Compound  Space group  Case  Theory  Result
PbSn3S4  Pm  Cl substituting for S (site 3 of 4), 1 in 16  DFT-LDA  substitution energy E_sub -0.17 eV
Mg5MnS6  C2/m  Fe substituting for Mn, 1 in 4  PBEsol+DMFT  maximum dynamically screened moment of a d shell in the paramagnetic state 4.792 μB; largest instantaneous d-electron local moment 4.813 μB